{"formula": "triclinic SmMn(SeO3)2Cl", "sg": "P-1", "xc": "r2SCAN+U", "rms displacement at 298 K (Sm, a) [Å]": 0.075, "rms displacement at 298 K (Sm, b) [Å]": 0.087, "rms displacement at 298 K (Sm, c) [Å]": 0.085, "rms displacement at 298 K (Mn, a) [Å]": 0.105, "rms displacement at 298 K (Mn, b) [Å]": 0.103, "rms displacement at 298 K (Mn, c) [Å]": 0.098}
{"formula": "monoclinic Li2Co(SO4)2", "sg": "P2_1/c", "xc": "r2SCAN+U", "rms displacement at 298 K (S, a) [Å]": 0.079, "rms displacement at 298 K (S, b) [Å]": 0.079, "rms displacement at 298 K (S, c) [Å]": 0.085, "rms displacement at 298 K (O, a) [Å]": 0.108, "rms displacement at 298 K (O, b) [Å]": 0.100, "rms displacement at 298 K (O, c) [Å]": 0.109}
{"formula": "monoclinic BaSr2Mn2Si4O14", "sg": "C2", "xc": "r2SCAN+U", "rms displacement at 298 K (O, a) [Å]": 0.093, "rms displacement at 298 K (O, b) [Å]": 0.088, "rms displacement at 298 K (O, c) [Å]": 0.083}
{"formula": "orthorhombic Zr3Fe2Si3", "sg": "Cmcm", "xc": "r2SCAN", "rms displacement at 298 K (Zr, a) [Å]": 0.066, "rms displacement at 298 K (Zr, b) [Å]": 0.066, "rms displacement at 298 K (Zr, c) [Å]": 0.060, "rms displacement at 298 K (Fe, a) [Å]": 0.071, "rms displacement at 298 K (Fe, b) [Å]": 0.067, "rms displacement at 298 K (Fe, c) [Å]": 0.066}
{"formula": "Al3O3N", "sg": "Pnma", "xc": "r2SCAN", "rms displacement at 298 K (N, a) [Å]": 0.054, "rms displacement at 298 K (N, b) [Å]": 0.057, "rms displacement at 298 K (N, c) [Å]": 0.056}
{"formula": "BaMo3Te3", "sg": "P63/m", "xc": "r2SCAN+rVV10", "rms displacement at 298 K (Ba, c) [Å]": 0.098, "rms displacement at 298 K (Ba, perpendicular to c) [Å]": 0.112, "rms displacement at 298 K (Mo, c) [Å]": 0.062, "rms displacement at 298 K (Mo, perpendicular to c) [Å]": 0.073, "rms displacement at 298 K (Te, c) [Å]": 0.084, "rms displacement at 298 K (Te, perpendicular to c) [Å]": 0.091}
{"formula": "rhombohedral ordered In0.5Ga0.5F3", "sg": "R-3", "xc": "r2SCAN", "rms displacement at 298 K (In, c) [Å]": 0.079, "rms displacement at 298 K (In, perpendicular to c) [Å]": 0.086, "rms displacement at 298 K (Ga, c) [Å]": 0.077, "rms displacement at 298 K (Ga, perpendicular to c) [Å]": 0.084, "rms displacement at 298 K (F, c) [Å]": 0.115, "rms displacement at 298 K (F, perpendicular to c) [Å]": 0.112}
{"formula": "tetragonal CsNi(CN)2Br", "sg": "I4/mmm", "xc": "r2SCAN", "rms displacement at 298 K (N, c) [Å]": 0.174, "rms displacement at 298 K (N, perpendicular to c) [Å]": 0.122, "rms displacement at 298 K (Br, c) [Å]": 0.143, "rms displacement at 298 K (Br, perpendicular to c) [Å]": 0.153}
{"formula": "orthorhombic SrCaZnP2", "sg": "Cmc2_1", "xc": "r2SCAN", "rms displacement at 298 K (Sr, a) [Å]": 0.092, "rms displacement at 298 K (Sr, b) [Å]": 0.093, "rms displacement at 298 K (Sr, c) [Å]": 0.125, "rms displacement at 298 K (Ca, a) [Å]": 0.089, "rms displacement at 298 K (Ca, b) [Å]": 0.103, "rms displacement at 298 K (Ca, c) [Å]": 0.085}
{"formula": "orthorhombic AgCrZrS4", "sg": "Imma", "xc": "r2SCAN", "rms displacement at 298 K (Zr, a) [Å]": 0.131, "rms displacement at 298 K (Zr, b) [Å]": 0.117, "rms displacement at 298 K (Zr, c) [Å]": 0.117, "rms displacement at 298 K (S, a) [Å]": 0.093, "rms displacement at 298 K (S, b) [Å]": 0.103, "rms displacement at 298 K (S, c) [Å]": 0.097}
{"formula": "monoclinic PdH2S4O14", "sg": "P2_1/c", "xc": "r2SCAN+rVV10", "rms displacement at 298 K (S, a) [Å]": 0.114, "rms displacement at 298 K (S, b) [Å]": 0.108, "rms displacement at 298 K (S, c) [Å]": 0.122, "rms displacement at 298 K (O, a) [Å]": 0.139, "rms displacement at 298 K (O, b) [Å]": 0.135, "rms displacement at 298 K (O, c) [Å]": 0.154}
{"formula": "orthorhombic ZnNiPtO4", "sg": "Imma", "xc": "r2SCAN+U", "rms displacement at 298 K (Zn, a) [Å]": 0.084, "rms displacement at 298 K (Zn, b) [Å]": 0.069, "rms displacement at 298 K (Zn, c) [Å]": 0.074, "rms displacement at 298 K (Ni, a) [Å]": 0.067, "rms displacement at 298 K (Ni, b) [Å]": 0.065, "rms displacement at 298 K (Ni, c) [Å]": 0.066}
{"formula": "TiGeO4", "sg": "P21/c", "xc": "r2SCAN", "rms displacement at 298 K (O, a) [Å]": 0.066, "rms displacement at 298 K (O, b) [Å]": 0.069, "rms displacement at 298 K (O, c) [Å]": 0.066}
{"formula": "monoclinic hydrogen iodide", "sg": "C2/c", "xc": "r2SCAN+rVV10", "rms displacement at 298 K (H, a) [Å]": 0.277, "rms displacement at 298 K (H, b) [Å]": 0.277, "rms displacement at 298 K (H, c) [Å]": 0.317, "rms displacement at 298 K (I, a) [Å]": 0.203, "rms displacement at 298 K (I, b) [Å]": 0.203, "rms displacement at 298 K (I, c) [Å]": 0.220}
{"formula": "orthorhombic ruthenium diboride", "sg": "Pmmn", "xc": "r2SCAN", "rms displacement at 298 K (Ru, a) [Å]": 0.051, "rms displacement at 298 K (Ru, b) [Å]": 0.049, "rms displacement at 298 K (Ru, c) [Å]": 0.042, "rms displacement at 298 K (B, a) [Å]": 0.064, "rms displacement at 298 K (B, b) [Å]": 0.060, "rms displacement at 298 K (B, c) [Å]": 0.060}
{"formula": "orthorhombic MgAlCrS4", "sg": "Imma", "xc": "r2SCAN", "rms displacement at 298 K (Mg, a) [Å]": 0.091, "rms displacement at 298 K (Mg, b) [Å]": 0.091, "rms displacement at 298 K (Mg, c) [Å]": 0.090, "rms displacement at 298 K (Al, a) [Å]": 0.083, "rms displacement at 298 K (Al, b) [Å]": 0.092, "rms displacement at 298 K (Al, c) [Å]": 0.087}
{"formula": "AgZn2BO4", "sg": "I-42m", "xc": "r2SCAN", "rms displacement at 298 K (Ag, c) [Å]": 0.117, "rms displacement at 298 K (Ag, perpendicular to c) [Å]": 0.101, "rms displacement at 298 K (Zn, c) [Å]": 0.096, "rms displacement at 298 K (Zn, perpendicular to c) [Å]": 0.079, "rms displacement at 298 K (B, c) [Å]": 0.080, "rms displacement at 298 K (B, perpendicular to c) [Å]": 0.070}
{"formula": "orthorhombic AgInSbSe4", "sg": "Imma", "xc": "r2SCAN+rVV10", "rms displacement at 298 K (Ag, a) [Å]": 0.156, "rms displacement at 298 K (Ag, b) [Å]": 0.182, "rms displacement at 298 K (Ag, c) [Å]": 0.150, "rms displacement at 298 K (In, a) [Å]": 0.153, "rms displacement at 298 K (In, b) [Å]": 0.134, "rms displacement at 298 K (In, c) [Å]": 0.158}
{"formula": "δ-aluminium hydroxide", "xc": "r2SCAN", "rms displacement at 298 K (Al, a) [Å]": 0.062, "rms displacement at 298 K (Al, b) [Å]": 0.060, "rms displacement at 298 K (Al, c) [Å]": 0.060, "rms displacement at 298 K (O, a) [Å]": 0.072, "rms displacement at 298 K (O, b) [Å]": 0.073, "rms displacement at 298 K (O, c) [Å]": 0.071}
{"formula": "MgSeO4", "sg": "Cmcm", "xc": "r2SCAN", "rms displacement at 298 K (O, a) [Å]": 0.090, "rms displacement at 298 K (O, b) [Å]": 0.091, "rms displacement at 298 K (O, c) [Å]": 0.092}
{"formula": "monoclinic YSc2In3Se6", "sg": "C2/m", "xc": "r2SCAN+rVV10", "rms displacement at 298 K (In, a) [Å]": 0.162, "rms displacement at 298 K (In, b) [Å]": 0.163, "rms displacement at 298 K (In, c) [Å]": 0.240, "rms displacement at 298 K (Se, a) [Å]": 0.100, "rms displacement at 298 K (Se, b) [Å]": 0.101, "rms displacement at 298 K (Se, c) [Å]": 0.112}
{"formula": "CaBiCuS3", "sg": "P21/m", "xc": "r2SCAN", "rms displacement at 298 K (Ca, a) [Å]": 0.111, "rms displacement at 298 K (Ca, b) [Å]": 0.099, "rms displacement at 298 K (Ca, c) [Å]": 0.128, "rms displacement at 298 K (Bi, a) [Å]": 0.108, "rms displacement at 298 K (Bi, b) [Å]": 0.095, "rms displacement at 298 K (Bi, c) [Å]": 0.117}
{"formula": "Mn2TiTe6", "sg": "C2/m", "xc": "r2SCAN+rVV10", "rms displacement at 298 K (Te, a) [Å]": 0.127, "rms displacement at 298 K (Te, b) [Å]": 0.118, "rms displacement at 298 K (Te, c) [Å]": 0.126}
{"formula": "tetragonal Ta2NiRuSn2", "sg": "I-42d", "xc": "r2SCAN", "rms displacement at 298 K (Ta, c) [Å]": 0.059, "rms displacement at 298 K (Ta, perpendicular to c) [Å]": 0.059, "rms displacement at 298 K (Ni, c) [Å]": 0.065, "rms displacement at 298 K (Ni, perpendicular to c) [Å]": 0.065, "rms displacement at 298 K (Ru, c) [Å]": 0.057, "rms displacement at 298 K (Ru, perpendicular to c) [Å]": 0.056}
{"formula": "monoclinic Cu8Ga2Al", "sg": "C2/m", "xc": "r2SCAN", "rms displacement at 298 K (Cu, a) [Å]": 0.087, "rms displacement at 298 K (Cu, b) [Å]": 0.083, "rms displacement at 298 K (Cu, c) [Å]": 0.085, "rms displacement at 298 K (Ga, a) [Å]": 0.085, "rms displacement at 298 K (Ga, b) [Å]": 0.081, "rms displacement at 298 K (Ga, c) [Å]": 0.082}
{"formula": "KV(SO4)2", "sg": "R-3", "xc": "r2SCAN+U", "rms displacement at 298 K (O, c) [Å]": 0.138, "rms displacement at 298 K (O, perpendicular to c) [Å]": 0.107}
{"formula": "tetragonal Na5Pr4Ge4O16F", "sg": "I-4", "xc": "r2SCAN", "rms displacement at 298 K (O, c) [Å]": 0.102, "rms displacement at 298 K (O, perpendicular to c) [Å]": 0.102, "rms displacement at 298 K (F, c) [Å]": 0.144, "rms displacement at 298 K (F, perpendicular to c) [Å]": 0.099}
{"formula": "β-sodium metaaluminate", "xc": "r2SCAN", "rms displacement at 298 K (O, a) [Å]": 0.093, "rms displacement at 298 K (O, b) [Å]": 0.084, "rms displacement at 298 K (O, c) [Å]": 0.092}
{"formula": "orthorhombic YbB2O4", "sg": "Pbcn", "xc": "r2SCAN", "rms displacement at 298 K (O, a) [Å]": 0.083, "rms displacement at 298 K (O, b) [Å]": 0.083, "rms displacement at 298 K (O, c) [Å]": 0.144}
{"formula": "tetragonal Ag2MnAlTe4", "sg": "I-4", "xc": "r2SCAN+rVV10", "rms displacement at 298 K (Ag, c) [Å]": 0.182, "rms displacement at 298 K (Ag, perpendicular to c) [Å]": 0.176, "rms displacement at 298 K (Mn, c) [Å]": 0.146, "rms displacement at 298 K (Mn, perpendicular to c) [Å]": 0.152, "rms displacement at 298 K (Al, c) [Å]": 0.145, "rms displacement at 298 K (Al, perpendicular to c) [Å]": 0.144}
{"formula": "SrZnO2", "sg": "Pnma", "xc": "r2SCAN", "rms displacement at 298 K (O, a) [Å]": 0.096, "rms displacement at 298 K (O, b) [Å]": 0.082, "rms displacement at 298 K (O, c) [Å]": 0.083}
{"formula": "monoclinic NaNi(SO4)F·2H2O", "sg": "P2_1/m", "xc": "r2SCAN+U", "rms displacement at 298 K (Na, a) [Å]": 0.118, "rms displacement at 298 K (Na, b) [Å]": 0.179, "rms displacement at 298 K (Na, c) [Å]": 0.124, "rms displacement at 298 K (Ni, a) [Å]": 0.091, "rms displacement at 298 K (Ni, b) [Å]": 0.081, "rms displacement at 298 K (Ni, c) [Å]": 0.090}